DFT results

[GGA-PBEsol] PbFCl-type EuOCl (P4/nmm), neutral Eu interstitial, 24-atom cell: density of states within about 0.4 eV of the Fermi energy = 1.956 states/eV per atom, spin polarisation in the vicinity of the Fermi level = 100 %, cell spin magnetic moment = 57 μB, maximum local spin moment = 6.434 μB
[HISS] BiLaO4, (001)-oriented film, ~10 Å thick, indexed on the ordered crystal's axes, outermost O replaced by Se: calculated smallest direct gap = 1.328 eV